Simulation summary

[r²SCAN+D3(BJ)] Zr3Ti2Se10 in C2/m: energy of formation = -1.46 eV per atom
[r²SCAN+SOC] SnCuLa₃S₇ in #173 (remark: doubtful: it includes the strain energy of another functional's geometry): energy of formation = -1.82 eV per atom
[PET-OMat-S (machine-learned potential)] La3CuGeS7 in P63: energy of formation = -1.57 eV per atom
[vdW-DF-cx] Ni₂PtCoSi₅ in #156 (remark: doubtful: it includes the strain energy of another functional's geometry): energy of formation = -0.39 eV per atom
[rVV10] C₁₀H₂₄N₂O₄ in #12: energy of formation = -0.44 eV per atom
[HSE] MnPtFe6 in P-6m2 (remark: doubtful: it includes the strain energy of another functional's geometry): energy of formation = -0.03 eV per atom
[PET-OMAD-S (machine-learned potential)] GaB₂N₂P in #156: energy of formation = -0.41 eV per atom
[vdW-DF] Rh₂Cr in #62 (remark: doubtful: it includes the strain energy of another functional's geometry): energy of formation = -0.03 eV per atom